First-principles data

orthorhombic Nb11W (Cmmm) / PET-OMat-S (machine-learned potential) / shear modulus (Hill average): 14.08 GPa / Young's modulus (Hill average): 41.15 GPa / Poisson's ratio (Hill average): 0.461 / longitudinal speed of sound in a polycrystal: 4.610 km/s / transverse speed of sound in a polycrystal: 1.235 km/s / elastic Debye temperature: 159.9 K
Lu2Ni3MnGe4 (P-4m2) / MACE-MPA-0 (machine-learned potential) / shear modulus (Hill average): 38.25 GPa / Young's modulus (Hill average): 102.4 GPa / elastic constant C11: 138.0 GPa / elastic constant C12: 90.14 GPa / elastic constant C13: 87.08 GPa / elastic constant C33: 144.0 GPa
Ti2FePt (P4/mmm) / SevenNet-l3i5 (machine-learned potential) (remark: doubtful: it relaxed to a cell whose proportions differ from the given one's by over 8%) / shear modulus (Hill average): 42.83 GPa / Young's modulus (Hill average): 118.1 GPa / elastic constant C11: 209.4 GPa / elastic constant C12: 146.1 GPa / elastic constant C13: 137.3 GPa / elastic constant C33: 195.8 GPa
tetragonal Ag5Pt2 (I4/mmm) / MACE-MPA-0 (machine-learned potential) / shear modulus (Hill average): 38.14 GPa / Young's modulus (Hill average): 102.5 GPa / elastic constant C11: 194.4 GPa / elastic constant C12: 52.60 GPa / elastic constant C13: 90.38 GPa / elastic constant C33: 132.1 GPa
monoclinic Mg2Ge2P3As (C2) / PET-MAD-S 1.6 (machine-learned potential) / shear modulus (Hill average): 30.96 GPa / Young's modulus (Hill average): 79.89 GPa / Poisson's ratio (Hill average): 0.290 / longitudinal speed of sound in a polycrystal: 5.639 km/s / transverse speed of sound in a polycrystal: 3.066 km/s / elastic Debye temperature: 359.2 K
trigonal LaOsSbO6 (P312) / optPBE-vdW / shear modulus (Hill average): 49.64 GPa / Young's modulus (Hill average): 131.7 GPa / elastic constant C11: 222.2 GPa / elastic constant C12: 116.5 GPa / elastic constant C13: 89.53 GPa / elastic constant C33: 143.5 GPa
rhombohedral CsRhS2 (R3m) / GGA-PBEsol / shear modulus (Hill average): 37.20 GPa / Young's modulus (Hill average): 95.11 GPa / elastic constant C11: 138.2 GPa / elastic constant C12: 52.07 GPa / elastic constant C13: 40.29 GPa
chalcopyrite AgInSe2 / DFT-LDA / shear modulus (Hill average): 11.18 GPa / Young's modulus (Hill average): 31.56 GPa / elastic constant C11: 68.67 GPa / elastic constant C12: 56.12 GPa / elastic constant C13: 53.96 GPa / elastic constant C33: 67.60 GPa
rhombohedral Ti2Cr2C3N (R-3m) / MACE-MPA-0 (machine-learned potential) / shear modulus (Hill average): 114.3 GPa / Young's modulus (Hill average): 300.2 GPa / elastic constant C11: 454.6 GPa / elastic constant C12: 168.6 GPa / elastic constant C13: 177.5 GPa / elastic constant C33: 461.2 GPa
trigonal HgCd5S4Te2 (P3m1) / GGA-PBEsol / shear modulus (Hill average): 14.64 GPa / Young's modulus (Hill average): 40.15 GPa / elastic constant C11: 72.46 GPa / elastic constant C12: 43.92 GPa / elastic constant C13: 38.35 GPa / elastic constant C33: 82.83 GPa
Sn2HgZnS4 (Cm) / MACE-MPA-0 (machine-learned potential) / shear modulus (Hill average): 14.57 GPa / Young's modulus (Hill average): 39.06 GPa / Poisson's ratio (Hill average): 0.340 / longitudinal speed of sound in a polycrystal: 3.401 km/s / transverse speed of sound in a polycrystal: 1.674 km/s / elastic Debye temperature: 190.8 K
orthorhombic La4BiAs2Te (Imma) / PET-OMat-S (machine-learned potential) / shear modulus (Hill average): 30.44 GPa / Young's modulus (Hill average): 77.57 GPa / highest zone-centre vibration of the computed cell: 154.0 cm⁻¹ / energy relative to the P2/m order: 30.37 meV/atom / Poisson's ratio (Hill average): 0.274 / longitudinal speed of sound in a polycrystal: 3.839 km/s
monoclinic Ag3MnF7 (Cm) / PET-OMat-S (machine-learned potential) / shear modulus (Hill average): 9.12 GPa / Young's modulus (Hill average): 24.80 GPa / Poisson's ratio (Hill average): 0.359 / longitudinal speed of sound in a polycrystal: 2.837 km/s / transverse speed of sound in a polycrystal: 1.329 km/s / elastic Debye temperature: 180.8 K
Y6WSe12 (R-3) / PET-OMAD-S (machine-learned potential) / shear modulus (Hill average): 22.49 GPa / Young's modulus (Hill average): 59.28 GPa / elastic constant C11: 87.99 GPa / elastic constant C12: 49.69 GPa / elastic constant C13: 35.99 GPa / elastic constant C33: 74.57 GPa
K2AuCuSe2 (C2/m) / r2SCAN meta-GGA / shear modulus (Hill average): 7.95 GPa / Young's modulus (Hill average): 20.88 GPa / Poisson's ratio (Hill average): 0.313 / longitudinal speed of sound in a polycrystal: 2.578 km/s / transverse speed of sound in a polycrystal: 1.344 km/s
monoclinic Na2ScPSe2S2 (P2/m) / PET-MAD-S 1.6 (machine-learned potential) / shear modulus (Hill average): 34.62 GPa / Young's modulus (Hill average): 84.38 GPa / Poisson's ratio (Hill average): 0.219 / longitudinal speed of sound in a polycrystal: 5.330 km/s / transverse speed of sound in a polycrystal: 3.198 km/s / elastic Debye temperature: 381.2 K
cubic RhSn2 (Fm-3m) / PET-MAD-S 1.6 (machine-learned potential) / shear modulus (Hill average): 32.71 GPa / Young's modulus (Hill average): 88.33 GPa / elastic constant C11: 144.0 GPa / elastic constant C12: 75.42 GPa / elastic constant C44: 31.69 GPa / Poisson's ratio (Hill average): 0.350
tetragonal Hf4FeIr3 (I4/mmm) / r2SCAN meta-GGA (remark: doubtful) / shear modulus (Hill average): 59.18 GPa / Young's modulus (Hill average): 161.6 GPa / elastic constant C11: 292.8 GPa / elastic constant C12: 147.1 GPa / elastic constant C13: 163.8 GPa / elastic constant C33: 263.7 GPa
monoclinic Sc3Au2Zn2In2 (Cm), on the lattice of Sc3Au2Al2Zn2 / SevenNet-0 (machine-learned potential) / shear modulus (Hill average): 20.45 GPa / Young's modulus (Hill average): 57.88 GPa / Poisson's ratio (Hill average): 0.415 / longitudinal speed of sound in a polycrystal: 3.964 km/s / transverse speed of sound in a polycrystal: 1.512 km/s / elastic Debye temperature: 193.6 K
tetragonal TiMnIrNi (P42/mmc) / PET-OMat-S (machine-learned potential) / shear modulus (Hill average): 78.33 GPa / Young's modulus (Hill average): 203.3 GPa / elastic constant C11: 226.4 GPa / elastic constant C12: 105.6 GPa / elastic constant C13: 147.3 GPa / elastic constant C33: 289.4 GPa
Zr6CSb (R-3) / SevenNet-0 (machine-learned potential) / shear modulus (Hill average): 9.91 GPa / Young's modulus (Hill average): 28.50 GPa / elastic constant C11: 99.15 GPa / elastic constant C12: 70.36 GPa / elastic constant C13: 60.81 GPa / elastic constant C33: 103.3 GPa
tetragonal Sc2Rh4Cu2B (I4/mmm) / MACE-MPA-0 (machine-learned potential) / shear modulus (Hill average): 50.04 GPa / Young's modulus (Hill average): 136.2 GPa / elastic constant C11: 282.4 GPa / elastic constant C12: 84.70 GPa / elastic constant C13: 128.2 GPa / elastic constant C33: 225.1 GPa
Zr8Co2N (C2/m) / SevenNet-0 (machine-learned potential) / shear modulus (Hill average): 22.86 GPa / Young's modulus (Hill average): 64.02 GPa / Poisson's ratio (Hill average): 0.400 / longitudinal speed of sound in a polycrystal: 4.477 km/s / transverse speed of sound in a polycrystal: 1.825 km/s / elastic Debye temperature: 230.7 K
wurtzite CdSe / rev-vdW-DF2 / shear modulus (Hill average): 13.27 GPa / Young's modulus (Hill average): 36.46 GPa / energy relative to the NiAs type structure: -108.0 meV/atom / Poisson's ratio (Hill average): 0.374 / longitudinal speed of sound in a polycrystal: 3.473 km/s [measured: shear modulus 15.3 GPa, Young's modulus 42 GPa, Poisson's ratio 0.37, longitudinal speed of sound 3.63 km/s]